Simulation summary

When YSiH (Cmcm, No. 63) is calculated with GGA-PBEsol, the resistivity of a square wire of width 8 nm at room temperature is 31.5 μΩ-cm.
We ran GGA-PBEsol on Sc2RhPd (Fm-3m, No. 225) and found that its resistivity of a square wire of width 8 nm at room temperature is 14.2 μΩ-cm.
When Hf2SnN MAX phase (P63/mmc) is calculated with GGA-PBEsol, the resistivity of a square wire of width 8 nm at room temperature is 19.8 μΩ-cm.
We ran GGA-PBEsol on Ni3Sb (P63/mmc) and found that its resistivity of a square wire of width 8 nm at room temperature is 16.0 μΩ-cm.